formula  case  method  result
reactant complex of the gas-phase protolysis Ir(acac)(cod) + HI → Ir(cod)I + Hacac  singlet; Hacac: acetylacetone (enol), acac: acetylacetonate, cod: 1,5-cyclooctadiene  ωB97X-D3(BJ)  Ir-O internuclear distance for the bond broken in going from reactants to products 2.05 Å; Ir-O MBO (bond broken on reaction) 0.94; H-I internuclear distance for the bond broken in going from reactants to products 1.74 Å; H-I MBO (bond broken on reaction) 0.67; Ir–I distance (bond formed in the reaction) 3.56 Å; MBO of the Ir–I bond that forms in the reaction 0.21
gaseous Ir(acac)  name: (acetylacetonato)iridium  ωB97X-D3(BJ)  centre-to-ligand Ir–O distance 1.916 Å; O–Ir–O valence angle 101 deg
transition state of the gas-phase protolysis Ir(acac)(CO)2 + H2O2 → Ir(OOH)(CO)2 + Hacac  singlet path; Hacac: acetylacetone (enol), acac: acetylacetonate  ωB97X-D3(BJ)  r(Ir–O) for the bond being broken 2.04 Å; bond order (Mayer) of the Ir–O bond undergoing cleavage 0.44; r(H–O) for the bond being broken 1.10 Å; bond order (Mayer) of the H–O bond undergoing cleavage 0.68; length of the forming Ir–O bond 2.09 Å; Mayer's bond order for the nascent iridium-oxygen bond 0.42
gaseous Ir(OAc)2  name: bis(acetato)iridium  ωB97X-D3(BJ)  centre-to-ligand Ir–O distance 2.051 Å; smallest angle subtended at iridium by two bonded oxygen atoms 63 deg; largest O–Ir–O bond angle 180 deg
gas-phase protolysis Ir(MeCp)(cod) + HCOOH → Ir(HCOO)(cod) + MeCpH  MeCpH: 1-methylcyclopentadiene, cod: 1,5-cyclooctadiene  ωB97X-D3(BJ)  Ir-O distance (new bond, first product) 2.15 Å; Mayer bond index for the Ir-O bond formed in the first product 0.79; q_Hirshfeld(Ir) in product 1 0.23 e; H-C bond length in the second product (bond formed by the reaction) 1.11 Å; Mayer bond order of the new H-C bond in the second product 0.92
gas-phase protolysis Ir(acac)(CO)2 + N2H4 → Ir(NH2NH)(CO)2 + Hacac  Hacac: acetylacetone (enol), acac: acetylacetonate  ωB97X-D3(BJ)  R_Ir–O (reacting bond in reactant 1) 2.04 Å; Ir-O Mayer BO (reacting bond, reactant 1) 0.94; Hirshfeld partial charge on the Ir atom of the first reactant 0.09 e; reacting H-N bond distance in reactant 2 1.02 Å; MBO of the reacting H–N bond in reactant 2 0.99
gas-phase ligand exchange Ir(acac)(CO)2 + Al(CH3)3 → Ir(CH3)(CO)2 + Al(acac)(CH3)2  acac: acetylacetonate  ωB97X-D3(BJ)  R_Ir–O (reacting bond in reactant 1) 2.04 Å; Ir-O Mayer BO (reacting bond, reactant 1) 0.94; Hirshfeld partial charge on the Ir atom of the first reactant 0.09 e; reacting Al-C bond distance in reactant 2 1.96 Å; MBO of the reacting Al–C bond in reactant 2 1.05; q_Hirshfeld(Al) in reactant 2 0.59 e